According to TASK, a C dangling bond back-bonded to three Si atoms near the interface of SiO2 on the polar faces of 4H-SiC (model 3) (interface 2 (SiO2 on the carbon face, (000-1), of 4H-SiC), 1.0 Å into the 4H-SiC) (remark: one site in one model; the same calculation in HSE06 failed its lab check) has a defect level (0/-1) above EV of 4H-SiC of 1.45 eV. At the HISS level, an O vacancy near the (0001)-oriented 4H-SiC/Al2O3 interface (0.5 Å into the amorphous Al2O3 from interface 2, the C face, (000-1), of 4H-SiC against Al2O3, at a site bonded to 1 Al + 1 C) (remark: one site in one model; not converged with the cell's size; the same calculation in HSE06 missed its lab check) shows a defect level (0/-2) above EV of 4H-SiC of 1.98 eV.